At the r²SCAN level, Zn3Mo2O9 in P21/m shows a total magnetic moment per atom of 0.00 μB/atom.
At the r²SCAN level, TiTe<sub>3</sub> in #11 shows a spin polarization P of the electric current (P < 0 for minority spin) of 0.00 %, a smallest principal value of the plasma frequency tensor of 0.98 eV, a maximum directional plasma frequency ω<sub>p</sub>,max of 6.07 eV, a ρλ of 25.5 10⁻¹⁶ Ω m², a ρλ figure of merit along the optimum axis of 12.6 10⁻¹⁶ Ω m² and a ρ<sub>0λ</sub> along the worst transport axis of 211.4 10⁻¹⁶ Ω m².